r2SCAN meta-GGA gives Ni4Mg9Sm11 [Cmmm, #65] a modulus of elasticity in shear of 23 GPa and a modulus of elasticity of 59 GPa. r2SCAN meta-GGA gives a (10-11)-oriented Pd17Ba2 surface [R-3m, #166] a workfunction of 3.83 eV. r2SCAN meta-GGA gives Ga2Hf3Sb [Cmcm, #63] a ΔE_f of -0.51 eV per atom. r2SCAN+rVV10 predicts that SnCsTeSe2 [P-1, #2] has a magnetic moment of 0.00 Bohr magnetons per atom. r2SCAN+rVV10 gives a (1 0 0)-oriented WO2F2 surface [Pmc21, #26] an electron affinity (semilocal DFT) of 6.14 eV and a VBM depth below vacuum (semi-local functional) of 9.13 eV. r2SCAN meta-GGA predicts that InNa5S4 [P21/m, #11] has a B_0 of 27 GPa. r2SCAN meta-GGA predicts that α-AlYbB4 has a magnetic moment of 0.00 Bohr magnetons per atom. r2SCAN meta-GGA predicts that CoNiCa2N2 [P42/mnm, #136] has a D_calc of 4.25 g/cm3, an energy relative to competing phases of 9 meV atom⁻¹, an E_coh of 4.58 eV per atom and a Fermi-level density of states of 0.23 per eV per atom. r2SCAN meta-GGA gives a dilute W solute in Ti2Si [I4/mcm] an enthalpy of solution of W of 0.40 eV, a tungsten solution energy E_sol at saturation of 0.50 eV and a W impurity relaxation volume Ω_rel of -3.1 Å3. r2SCAN meta-GGA gives a (1 1 0)-oriented B32 GaLi surface (remark: on (110), N next to Li, H to Ga and Li) a DFT-r2SCAN reaction barrier for NH3 dissociation starting from the free molecule and clean surface of 0.19 eV, a r²SCAN barrier height ΔE‡ for dissociating adsorbed NH3 of 0.91 eV and a DFT-r2SCAN transition-state energy for bond cleavage in NH3 of 0.189 eV. r2SCAN meta-GGA gives Na5P3O10 [C2/c, #15] a magnetic moment of 0.00 Bohr magnetons per atom. r2SCAN meta-GGA predicts that a (1 1 0)-oriented Al3Ir2 surface [I4/mmm, #139] has a surface energy γ of 1.05 J m⁻². the study of a defect (r2SCAN+rVV10, against HSE06's band edges) predicts that Fe_Zn in ZnCd2Te3 [Cc, #9] has a defect formation energy for a midgap Fermi level, minimized over the allowed atomic chemical potentials of 0.42 eV and a defect formation energy E_f (most stable site, E_F at mid-gap, growth conditions favoring the defect) of 0.42 eV. r2SCAN meta-GGA gives a (10-10)-oriented WC-type NbN surface a surface energy γ of 2.87 J m⁻². a learned potential, on slabs that it relaxed and DFT didn't gives Ir6La4O19 [I23, #197] an area-weighted surface energy of the Wulff shape (MLIP-relaxed slabs, no DFT relaxation) of 1.615 J m⁻², an area fraction of the dominant facet family in the Wulff shape (MLIP-relaxed slabs, no DFT relaxation) of 46 %, a flatness of the Wulff polyhedron based on surface slabs relaxed only with a machine-learned force field of 1, an equilibrium morphology elongation (slabs optimised with an ML potential, not with DFT) of 1 and a Wulff particle sphericity Ψ (surface slabs relaxed by a machine-learning force field, not DFT) of 0.98. r2SCAN+rVV10 gives Zn(C2H7ON4)(PO4) [P21/c] a B_0 of 38 GPa.